First-principles data

GGA-PBE gives monoclinic Sc4InAl2GaN8 (P2/m, No. 10) (remark: doubtful: it includes the strain energy of another functional's geometry) an alloy formation enthalpy from the P2/m parent compounds Sc4InAl3N8 and Sc4InGa3N8 of 0.010 meV atom⁻¹.